Computed values

1. Al_N in the TiN(001)/a-Al2O3/TiN(001) stack, at interface 1, 1.8 Å away from the last atomic plane of the electrode, bonded to 1×Al and 5×Ti, 8.6×10¹³ cm⁻²: DFT-HSE06 (remark: one site in one model; the defect moves or rebonds away from this site; includes a wider rearrangement of the stack; only its sign was checked against measurements) shift of the metal/oxide barrier for electrons (positive toward higher effective work function) -0.32 eV
2. fluorinated monoclinic HfO2(-111), with 18.3 F per nm², etch step *HfF5 + HCl(g) → *HfF5-Cl + H (on 1 F) (HCl splitting its H-Cl bond), 1.31 nm² cell: ωB97M-V//r2SCAN+rVV10 (remark: not checked against measurements; the surface is metastable, as it has a lower form) activation barrier relative to the adsorbed state 0.98 eV, ΔETS (relative to the separated reactants) 0.60 eV, highest overall barrier between any state and a later state on the energy profile 0.98 eV
3. the gas-phase dissociative ionization e⁻ + ScEtCl2 → ScCl2 + C2H5⁺ + 2 e⁻: B2GP-PLYP-D3(BJ)//ωB97X-D3(BJ) (remark: not checked against measurements) 0 K thermochemical limit for the reaction 11.10 eV
4. dimolybdenum nitride (I41/amd, #141), W diffusing by the vacancy mechanism, substituting for Mo, as a complex with a vacant Mo site: HSE06 on r2SCAN geometries (remark: not checked against measurements; the host's order may not be its lowest; the perfect host can distort, which makes this less sure; a lower path may be missing; a hybrid on so coarse a k-mesh is unreliable in a metal; activation energies built on it missed their lab check) diffusion barrier along [100] 2.65 eV
5. low-density non-crystalline InGaZnO4 (mass density 5.53 g/cm³), O atom (bonded to 1 In and 3 Zn; 3.86 Å from the defect) at an O vacancy holding two H (charge 0; as two H on metals; the missing O was bonded to 2 In, 1 Ga and 1 Zn; nearest metals Ga at 1.7 Å, Zn at 2.1 Å, In at 2.5 Å, In at 2.8 Å and Ga at 2.9 Å): DFT-r2SCAN (remark: such values missed their lab check; a learned potential made the glass) NQCC C_Q for ¹⁷O 2.16 MHz, η (EFG) 0.27
6. clean α-Al2O3(0001) slab, Si atom (in H8NSi3; bonded to 3 H and N; one of 2 alike) of reacted trisilylamine (split into H8NSi3 (on Al and O) and H (on Al)), θ = 0.73 nm⁻²: PBEsol ΔSCF on r2SCAN+rVV10 geometries (remark: not checked against measurements; other products may be lower) ΔEB(Si 2p3/2) relative to gaseous SiH3(NSi2H6) (reference Si bound to 3 H and N) -1.47 eV
7. aqueous cleavage of the Si-O bond of Si(OH)2-O in the ring Si(OH)2O(Si(OH)2O) (a cluster model of strained SiO2) by water (helped by H3PO4), associative pathway, 3 additional explicit waters, etchant concentration 1 mol/L: PBE0-D3(BJ)/SMD//B3LYP-D4 (remark: this method missed its lab check) relative Gibbs energy of the pre-reactive complex (25 °C, separated reactants as zero) 13.3 kJ/mol, ΔG‡(TS1) vs. separated reactants (Si–O formation, 25 °C) 23.9 kJ/mol, G(first intermediate, adduct) − G(separated reactants) at 25 °C 5.6 kJ/mol, second-intermediate free energy referenced to the free reactants (adduct, 25 °C) 15.3 kJ/mol, ΔG of the product complex vs. separated reactants (25 °C) -71.8 kJ/mol
8. HfO2 bulk phase (P21/c), etch reaction HfO2(s) + 4 Hhfac(g) → Hf(hfac)4(g) + 2 H2O(g): HSE06-D3(BJ)//r2SCAN+rVV10 (remark: only r2SCAN+rVV10 has a lab check's verdict) ΔE_rxn per atom removed (overall reaction) -0.27 eV